NbRh (Pmma); DFT-r2SCAN; resistivity times mean free path along worst axis: 12.4 ×10⁻¹⁶ Ω m²
intermetallic BaZnAl<sub>2</sub> (R-3m); DFT-r2SCAN; resistivity times mean free path along worst axis: 21.6 ×10⁻¹⁶ Ω m²
intermetallic Sc<sub>4</sub>CoRh<sub>2</sub> (R-3m); DFT-r2SCAN; resistivity times mean free path along worst axis: 25.6 ×10⁻¹⁶ Ω m²
intermetallic SrPdAuGa<sub>2</sub> (P4/nmm); DFT-r2SCAN; resistivity times mean free path along worst axis: 20.0 ×10⁻¹⁶ Ω m²
ScCrPt6 (P4/mmm); DFT-r2SCAN; resistivity times mean free path along worst axis: 20.3 ×10⁻¹⁶ Ω m²
intermetallic CrMnRu (Imma); DFT-r2SCAN; resistivity times mean free path along worst axis: 14.5 ×10⁻¹⁶ Ω m²; spin polarisation of current: 13 %
strontium palladium gallium silicide Sr<sub>2</sub>Pd<sub>4</sub>GaSi<sub>3</sub> (P-4m2); DFT-r2SCAN; resistivity times mean free path along worst axis: 25.4 ×10⁻¹⁶ Ω m²
silver magnesium aluminum telluride Ag<sub>2</sub>MgAlTe<sub>4</sub> (I-4); r2SCAN+rVV10; resistivity times mean free path along worst axis: 34.3 ×10⁻¹⁶ Ω m²
ordered Ta<sub>0.8</sub>Nb<sub>0.2</sub>Ir (P4/mmm); DFT-r2SCAN; resistivity times mean free path along worst axis: 8.99 ×10⁻¹⁶ Ω m²
intermetallic NiPd<sub>2</sub>Bi<sub>4</sub> (C2/m); DFT-r2SCAN; resistivity times mean free path along worst axis: 16.5 ×10⁻¹⁶ Ω m²
gold antimonide AuSb (P6<sub>3</sub>/mmc); DFT-r2SCAN; resistivity times mean free path along worst axis: 10.2 ×10⁻¹⁶ Ω m²
rubidium tin fluoride Rb<sub>6</sub>SnF<sub>12</sub> (R-3); DFT-r2SCAN; resistivity times mean free path along worst axis: 350 ×10⁻¹⁶ Ω m²; spin polarisation of current: -100 %